Simulation summary

Li2O (space group Pn-3m, #224) by PBE+U => calculated Eg^dir 3.182 eV
Ag4Cl3F (space group P4/mmm, #123) by PBEsol => unit cell dimension a 3.800 angstrom, c lattice constant 10.44 angstrom, ρ 6.135 g/cc, mean nearest-neighbour distance 2.492 angstrom, d_min(F–first shell) 2.371 angstrom, distance from F to its farthest first-shell neighbor 2.371 angstrom
SSe2TeZn4 (space group P3m1, #156), biaxially strained by +0.8% in the (0001) plane by HSE06@PBE => calculated electronic band gap 1.23 eV
Au2Nb3S6Te (space group P-62m, #189) by PET-OMAD-S (machine-learned potential) (remark: without LO-TO splitting) => ω_max(Γ) 445 1/cm